formula & symmetry & case & method & result \\
\hline
Ti₆Cu₄In₅Pb & No. 38 & - & PET-OMat-S (machine-learned potential) & formation energy -0.1 eV per atom \\
Ti₂VIr₃(110) surface & No. 123 & 8.0 Å film & r2SCAN & surface energy 2.6 J/m² \\